According to r2SCAN+rVV10, a Cr dopant on a Ru site (site 1 of 2) in PbSnRu2O6 (space group #146) (site fraction 1/6) has a density of states within about 0.4 eV of the Fermi energy of 0.379 states/eV per atom, a spin polarization ratio near the Fermi energy of -72.94 %, a total magnetization of the cell of 7.997 μ_B and a maximum site-projected spin moment of 2.542 μ_B. According to HSE06, a neutral Si vacancy (site 2 of 2) in Cu2Si (space group P-62m) (27-atom cell) has a density of states within about 0.4 eV of the Fermi energy of 0.224 states/eV per atom. According to PBEsol, Ca4AgAu3Pb8 (space group #121) has a density of states within about 0.4 eV of the Fermi energy of 0.464 states/eV per atom, a maximum zone-centre phonon frequency ω_max of the modelled cell of 178.4 cm^-1 and a formation energy referenced to the P4/nmm phases of CaAgPb2 and CaAuPb2 of -1.176 meV per atom. According to BEEF-vdW, a Si dopant on an Al site in Y3ZnAl2 (space group #123) (site fraction 1/8) has a density of states within about 0.4 eV of the Fermi energy of 0.571 states/eV per atom. According to WC, the neutral Ge self-interstitial in SnGe3C2 (space group #156) (24 atoms per supercell) has a density of states within about 0.4 eV of the Fermi energy of 0.160 states/eV per atom. According to r2SCAN-L, AgTeCl5F (space group #107) has a density of states within about 0.4 eV of the Fermi energy of 0.167 states/eV per atom. According to GAM, a Si dopant on a C site (site 6 of 7) in Ta4Nb2VC7 (space group #160) (4.76% Si doping) has a density of states within about 0.4 eV of the Fermi energy of 0.385 states/eV per atom. At the BEEF-vdW level, V12AuGa3 (space group #47) shows a density of states within about 0.4 eV of the Fermi energy of 1.397 states/eV per atom.